Computed values

MgHg₃ZnTe₅ [R3m, #160] was studied in PBEsol, where its volume equals 32.9 A^3/atom.
Within SG4, ordered Sr₀.₇₅Ca₀.₂₅Se₂ [P2, #3] ([001] axis strained uniaxially by +2.4%) (remark: without LO-TO splitting) is found to have a highest phonon wavenumber at q = 0 (without LO–TO splitting) of 232 cm⁻¹.
RbCsZn2As2 [P-3m1] was studied in PBEsol, where its lowest Γ-point phonon frequency excluding acoustic modes (imaginary reported as negative) equals 43.12 cm⁻¹.
Within HSEsol+SOC, Ga₄BAs₃Sb₂ [Cm, #8] is found to have an electron band mass of 0.22 mₑ.